DFT results

Q: What does r2SCAN+rVV10 give for the (132) surface of Cd2ZnSe3 (Imm2) (ending in Se over Cd2ZnSe)?
A: The average surface formation energy is 0.49 J/m^2 and the average isotropic surface stress (positive = tensile) is 0.3 N/m.

Task: estimate the r2SCAN meta-GGA result for the (011) surface of Zr3TiBi2 (Immm) (ending in half a plane of Bi over Ti and, on the other side, ending in half a plane of Bi over Zr).
Answer: average surface formation energy 1.41 J/m^2 and average isotropic surface stress (positive = tensile) 1.9 N/m

Q: What does r2SCAN meta-GGA give for the (11-20) face of Zr6TiBi2 (#189) (terminated by Zr over 2 Zr and, on the other side, terminated by Zr over 2 Zr and TiBi2)?
A: The average surface formation energy is 1.46 J/m^2 and the average isotropic surface stress (positive = tensile) is 0.9 N/m.

Task: estimate the r2SCAN meta-GGA result for the (100) surface of Y2Hf2N3 (C2/m) (ending in half a plane of Y over Hf and, on the other side, ending in half a plane of Y over N).
Answer: average surface formation energy 2.20 J/m^2 and average isotropic surface stress (positive = tensile) 0.3 N/m

Task: estimate the r2SCAN meta-GGA result for the (30-31) face of BaNiO3-type BaTiS3 (terminated by BaS2 (out of BaS3) over Ti and, on the other side, terminated by BaS3 over Ti, S (out of BaS3) and Ti).
Answer: average surface formation energy 0.38 J/m^2 and average isotropic surface stress (positive = tensile) 0.6 N/m

Q: What does r2SCAN+U give for the (0001) surface of Al4Cr2O9 (P-3c1) (ending in Cr over 3 O and, on the other side, ending in Al over 3 O)?
A: The average surface formation energy is 1.85 J/m^2, the occupied surface-state level above the bulk VBM is 0.22 eV, the E_CBM − ESS (lowest unoccupied surface state) is 1.26 eV and the average isotropic surface stress (positive = tensile) is -2.2 N/m.

Q: What does r2SCAN meta-GGA give for the (101) surface of LaIr2Ge2 (P4/nmm) (ending in IrGe over IrGe and IrGe and, on the other side, ending in 2 La over IrGe)?
A: The average surface formation energy is 1.47 J/m^2 and the average isotropic surface stress (positive = tensile) is 1.4 N/m.

Task: estimate the r2SCAN meta-GGA result for the (10-11) face of SnMo6Se8 (#148) (terminated by Sn over Se and, on the other side, terminated by Se over MoSe).
Answer: average surface formation energy 0.33 J/m^2 and average isotropic surface stress (positive = tensile) 0.2 N/m

Q: What does r2SCAN+rVV10 give for the (021) face of NbNiTe5 (#63) (terminated by Te over Nb (out of NbTe) and Te and, on the other side, terminated by Te (out of NbTe) over Te)?
A: The average surface formation energy is 0.43 J/m^2 and the average isotropic surface stress (positive = tensile) is 0.2 N/m.

Task: estimate the r2SCAN meta-GGA result for the (11-20) face of NdNiAl (#189) (terminated by 2 Al over 3 Ni and, on the other side, terminated by Al over 2 Nd).
Answer: average surface formation energy 1.28 J/m^2 and average isotropic surface stress (positive = tensile) 1.0 N/m

Q: What does r2SCAN meta-GGA give for the (110) surface of Cu2HgGeSe2S2 (C2) (ending in Hg over Se and, on the other side, ending in S over Cu)?
A: The average surface formation energy is 0.51 J/m^2 and the average isotropic surface stress (positive = tensile) is 0.8 N/m.

Q: What does r2SCAN meta-GGA give for the (101) face of Ca2Pt7AlP3 (#119) (terminated by a half layer of Ca over Pt and, on the other side, terminated by a half layer of Ca over Pt, Al, Pt, Ca and P)?
A: The average surface formation energy is 1.36 J/m^2 and the average isotropic surface stress (positive = tensile) is 1.3 N/m.